Calculated properties

MgTi2Sn (P4/mmm) / HISS / compression modulus 100 GPa
InAl2C (P6_3/mmc) / PET-OMAD-S (machine-learned potential) / compression modulus 105 GPa